[HSE06 on r²SCAN geometries] amorphous ternary oxide containing gallium and zinc in a mole ratio of 1 to 1, O atom (neighbours Ga at 1.84 Å (which has 4 O), Zn at 1.97 Å (4 O), Zn at 2.02 Å (3 O), Zn at 2.18 Å (4 O); 2.63 Å from the defect) at an O vacancy holding one H (charge 0; as H on metal; the missing O was bonded to 1 Ga and 3 Zn; nearest metals Zn at 1.7 Å, Zn at 2.0 Å, Ga at 2.2 Å, Zn at 2.7 Å and Zn at 3.0 Å) (remark: a learned potential made the glass; it may ionize in a larger cell; this form is never the stable one in HSE06): net s spin on the atom (in its PAW sphere) = 0.011 electrons, net p spin on the atom (in its PAW sphere) = 0.038 electrons
[HSE06 on r²SCAN geometries] InGaZnO₄ in a low-density amorphous state at 4.75 g/cm³, In atom (neighbours O at 2.11, 2.13, 2.20, 2.24, 2.25 and 2.38 Å; nearest metal Ga at 3.04 Å; 3.68 Å from the defect) at interstitial H (charge 0; as a hydroxyl; nearest metals Ga at 2.4 Å, Zn at 2.6 Å, In at 2.7 Å, Ga at 3.2 Å and Zn at 3.2 Å) (remark: a learned potential made the glass; it may ionize in a larger cell): net s spin on the atom (in its PAW sphere) = 0.008 electrons, net p spin on the atom (in its PAW sphere) = 0.000 electrons, net d spin on the atom (in its PAW sphere) = 0.001 electrons
[HSE06 on r²SCAN geometries] amorphous ternary oxide containing gallium and zinc in a mole ratio of 1 to 2, Ga atom (neighbours O at 1.83, 1.83, 1.87 and 1.89 Å; nearest metal Ga at 2.93 Å; 4.3 Å from the defect) at an O vacancy with one H 2.9 Å away (charge 0; as H on metal; the missing O was bonded to 1 Ga and 3 Zn; the metals nearest to the vacant site are Zn at 1.7 Å, Zn at 1.9 Å, Ga at 3.4 Å, Zn at 3.4 Å and Ga at 3.6 Å) (remark: a learned potential made the glass; this form is never the stable one in HSE06): net s spin on the atom (in its PAW sphere) = 0.001 electrons, net p spin on the atom (in its PAW sphere) = 0.000 electrons, net d spin on the atom (in its PAW sphere) = 0.000 electrons
[HSE06 on r²SCAN geometries] amorphous indium gallium zinc oxide with an atomic ratio of In:Ga:Zn = 3:1:1, Ga atom (neighbours O at 1.89, 1.95, 2.04, 2.05, 2.08 and 2.22 Å; nearest metal Ga at 2.89 Å; 6.03 Å from the defect) at an O vacancy holding one H (charge 0; as H on metal; the missing O was bonded to 2 In and 2 Zn; nearest metals Zn at 1.9 Å, In at 2.3 Å, In at 2.3 Å, Zn at 2.5 Å and Zn at 3.1 Å) (remark: a learned potential made the glass; it may ionize in a larger cell; this form is never the stable one in HSE06): net s spin on the atom (in its PAW sphere) = 0.008 electrons, net p spin on the atom (in its PAW sphere) = 0.005 electrons, net d spin on the atom (in its PAW sphere) = 0.001 electrons
[r²SCAN] amorphous ternary oxide containing indium and zinc in a mole ratio of 5 to 1, O atom (neighbours In at 2.14 Å (which has 6 O), In at 2.19 Å (6 O), In at 2.21 Å (6 O), In at 2.24 Å (4 O); 2.81 Å from the defect) at an O vacancy with one H 2.5 Å away (charge 0; as H on metal; the missing O was bonded to 3 In and 1 Zn; the metals nearest to the vacant site are In at 2.0 Å, In at 2.4 Å, In at 2.5 Å, In at 2.5 Å and Zn at 3.7 Å) (remark: a learned potential made the glass; it may ionize in a larger cell; this form is never the stable one in HSE06): net s spin on the atom (in its PAW sphere) = 0.007 electrons, net p spin on the atom (in its PAW sphere) = 0.052 electrons
[r²SCAN] amorphous indium gallium zinc oxide with an atomic ratio of In:Ga:Zn = 4:1:1, O atom (neighbours Ga at 1.81 Å (which has 3 O), In at 2.12 Å (6 O), In at 2.25 Å (5 O); 3.59 Å from the defect) at an O vacancy (charge +1; the missing O was bonded to 2 In, 1 Ga and 1 Zn; nearest metals Zn at 1.9 Å, Ga at 2.0 Å, In at 2.5 Å, In at 2.7 Å and Ga at 3.2 Å) (remark: a learned potential made the glass; the structure isn't a minimum in HSE06; this form is never the stable one in HSE06): net s spin on the atom (in its PAW sphere) = 0.004 electrons, net p spin on the atom (in its PAW sphere) = 0.078 electrons
[HSE06 on r²SCAN geometries] amorphous ternary oxide containing gallium and zinc in a mole ratio of 2 to 1, Zn atom (neighbours O at 1.91, 2.00 and 2.02 Å; nearest metal Ga at 2.70 Å; 3.17 Å from the defect) at an O vacancy holding one H (charge 0; as H on metal; the missing O was bonded to 2 Ga and 1 Zn; nearest metals Ga at 1.8 Å, Zn at 2.0 Å, Ga at 2.4 Å, Ga at 2.6 Å and Zn at 3.2 Å) (remark: a learned potential made the glass; it may ionize in a larger cell; this form is never the stable one in HSE06): net s spin on the atom (in its PAW sphere) = 0.037 electrons, net p spin on the atom (in its PAW sphere) = 0.042 electrons, net d spin on the atom (in its PAW sphere) = 0.017 electrons
[r²SCAN] amorphous ternary oxide containing indium and gallium in a mole ratio of 1 to 5, Ga atom (neighbours O at 1.82, 1.87, 1.88 and 1.89 Å; nearest metal Ga at 2.89 Å; 6.57 Å from the defect) at an O vacancy holding one H (charge 0; as H on metal; the missing O was bonded to 1 In and 2 Ga; nearest metals Ga at 1.8 Å, Ga at 2.2 Å, In at 2.2 Å, Ga at 2.9 Å and Ga at 3.3 Å) (remark: a learned potential made the glass; it may ionize in a larger cell; this form is never the stable one in HSE06): net s spin on the atom (in its PAW sphere) = 0.007 electrons, net p spin on the atom (in its PAW sphere) = 0.004 electrons, net d spin on the atom (in its PAW sphere) = 0.001 electrons
[LAK on r²SCAN geometries] amorphous In-Ga oxide (In:Ga = 1:1), Ga atom (neighbours O at 1.85, 1.85, 1.93 and 1.96 Å; nearest metal In at 3.05 Å; 1.97 Å from the defect) at an O vacancy with one H 3.2 Å away (charge 0; as H on metal; the missing O was bonded to 1 In and 2 Ga; the metals nearest to the vacant site are In at 1.6 Å, Ga at 2.0 Å, Ga at 2.7 Å, Ga at 3.5 Å and In at 3.7 Å) (remark: a learned potential made the glass; this form is never the stable one in HSE06): net s spin on the atom (in its PAW sphere) = 0.004 electrons, net p spin on the atom (in its PAW sphere) = 0.017 electrons, net d spin on the atom (in its PAW sphere) = 0.012 electrons
[LAK on r²SCAN geometries] amorphous indium gallium zinc oxide with an atomic ratio of In:Ga:Zn = 3:2:1, In atom (neighbours O at 2.10, 2.12, 2.14, 2.15 and 2.18 Å; nearest metal Zn at 3.10 Å; 4.58 Å from the defect) at an O vacancy with one H 3.3 Å away (charge 0; as H on metal; the missing O was bonded to 1 Ga and 3 Zn; the metals nearest to the vacant site are Ga at 1.7 Å, In at 1.9 Å, Zn at 2.2 Å, Ga at 3.3 Å and In at 3.8 Å) (remark: a learned potential made the glass; this form is never the stable one in HSE06): net s spin on the atom (in its PAW sphere) = 0.002 electrons, net p spin on the atom (in its PAW sphere) = 0.002 electrons, net d spin on the atom (in its PAW sphere) = 0.001 electrons